Calculated properties

We ran PBEsol on CoGa₂O₆ (#58) (collinear AFM, moments changing sign from one (001) plane to the next) and found that its density of electronic states g(E) within roughly 0.4 eV on either side of the Fermi level is 0.603 states/eV per atom, its maximum spin magnetic moment on a single atom is 1.161 μ_B and its relative energy (reference: run with ferromagnetic initial moments) is 78.89 meV per Co atom.
When Os9O10 (P-1) (on the lattice of Fe9O10) is calculated with MS0, the density of electronic states g(E) within roughly 0.4 eV on either side of the Fermi level is 0.515 states/eV per atom.
When ordered Sn₀.₅Ge₀.₅ (#51) is calculated with mBEEF, the density of electronic states g(E) within roughly 0.4 eV on either side of the Fermi level is 0.093 states/eV per atom.
When SiTe₂ (#205) (uniaxial [111] strain of -0.8%) is calculated with r²SCAN, the density of electronic states g(E) within roughly 0.4 eV on either side of the Fermi level is 0.551 states/eV per atom, the E(ε) − E(0) is 0.359 meV per atom and the σ (uniaxial, tension positive) is -0.552 GPa.
We ran rev-vdW-DF2 on B₂NAs (#156) (at the lattice parameters of B₂NP) and found that its density of electronic states g(E) within roughly 0.4 eV on either side of the Fermi level is 0.249 states/eV per atom.
When RuCo₂CuRh₂Al₆ (#25) is calculated with vdW-DF-C09, the density of electronic states g(E) within roughly 0.4 eV on either side of the Fermi level is 0.394 states/eV per atom.
When SrCa2Cr3Ni3P6 (F222) (at 3 GPa) is calculated with mTASK, the density of electronic states g(E) within roughly 0.4 eV on either side of the Fermi level is 0.506 states/eV per atom.
When Hf₄MoSe₈Te₂ (#156) is calculated with MN15-L, the density of electronic states g(E) within roughly 0.4 eV on either side of the Fermi level is 0.334 states/eV per atom.
When ordered NbRhAs₀.₇₅P₀.₂₅ (#6) is calculated with HISS, the density of electronic states g(E) within roughly 0.4 eV on either side of the Fermi level is 0.417 states/eV per atom.
When MnIr3O8 (R-3m) (+2% uniaxial strain along [11-20], other dimensions held) is calculated with rev-vdW-DF2, the density of electronic states g(E) within roughly 0.4 eV on either side of the Fermi level is 0.698 states/eV per atom, the spin polarisation near the Fermi level is 1.33 %, the maximum spin magnetic moment on a single atom is 2.867 μ_B, the E(ε) − E(0) is 3.929 meV per atom and the σ (uniaxial, tension positive) is 5.909 GPa.
We ran vdW-DF2 on Sn₅Cd₂Se₃Te₄ (#44) and found that its density of electronic states g(E) within roughly 0.4 eV on either side of the Fermi level is 0.179 states/eV per atom.
When In₂Sb₂B₃N₇ (#44) is calculated with r²SCAN, the density of electronic states g(E) within roughly 0.4 eV on either side of the Fermi level is 0.140 states/eV per atom.
When Au8Zn2Sn (C2/m) is calculated with vdW-DF3-opt2, the density of electronic states g(E) within roughly 0.4 eV on either side of the Fermi level is 0.278 states/eV per atom.
When Ta4ReSe10 (Cm) is calculated with vdW-DF-cx, the density of electronic states g(E) within roughly 0.4 eV on either side of the Fermi level is 0.434 states/eV per atom.
When La2SbSe (Fd-3m) (+2.4% biaxial strain in the (001) plane) is calculated with r²SCAN, the density of electronic states g(E) within roughly 0.4 eV on either side of the Fermi level is 0.474 states/eV per atom, the E(ε) − E(0) is 16.80 meV per atom and the mean biaxial stress (tension positive) is 3.343 GPa.
We ran r²SCAN on HfVSi4C6 (Cm) and found that its density of electronic states g(E) within roughly 0.4 eV on either side of the Fermi level is 0.109 states/eV per atom, its spin polarisation near the Fermi level is 86.66 % and its maximum spin magnetic moment on a single atom is 0.990 μ_B.
When Pb₃CdS₄ (#139) is calculated with PBEsol, the density of electronic states g(E) within roughly 0.4 eV on either side of the Fermi level is 0.063 states/eV per atom and the energy relative to the P4/mmm ordering is 4.500 meV per atom.
We ran r²SCAN on Ca₂CrP₃ (#2) (-3% (001) biaxial strain) and found that its density of electronic states g(E) within roughly 0.4 eV on either side of the Fermi level is 0.400 states/eV per atom, its E(ε) − E(0) is 10.01 meV per atom and its mean biaxial stress (tension positive) is -2.682 GPa.
When WAlO₄ (#71) is calculated with rSCAN, the density of electronic states g(E) within roughly 0.4 eV on either side of the Fermi level is 0.322 states/eV per atom.
We ran MS-B86bl on Hf₄CO (#65) and found that its density of electronic states g(E) within roughly 0.4 eV on either side of the Fermi level is 0.450 states/eV per atom.
We ran BEEF-vdW on Ga₅AlN₃As₃ (#156) (+2.4% biaxial strain in (0001), no Poisson relaxation) and found that its density of electronic states g(E) within roughly 0.4 eV on either side of the Fermi level is 0.108 states/eV per atom.
We ran LDA on Cu₂CoGaSe₄ (#42) (++− spin pattern) and found that its density of electronic states g(E) within roughly 0.4 eV on either side of the Fermi level is 0.595 states/eV per atom, its spin polarisation near the Fermi level is -4.61 %, its maximum spin magnetic moment on a single atom is 1.460 μ_B and its energy referenced to the solution from a parallel initial spin alignment is -16.29 meV per Co atom.
We ran r²SCAN on Ta₅WCo₆ (#71) (at the lattice parameters of Ta₅WMo₆) and found that its density of electronic states g(E) within roughly 0.4 eV on either side of the Fermi level is 0.508 states/eV per atom, its spin polarisation near the Fermi level is 43.40 %, its polycrystalline shear modulus in the Voigt-Reuss-Hill approximation is 69.18 GPa, its E_Hill is 173.3 GPa, its maximum spin magnetic moment on a single atom is 1.846 μ_B and its Poisson's ratio from the Hill-averaged bulk and shear moduli is 0.253.
We ran r²SCAN on Ca₃Ni₈In (#160) (under an applied pressure of 10 GPa) and found that its density of electronic states g(E) within roughly 0.4 eV on either side of the Fermi level is 0.720 states/eV per atom.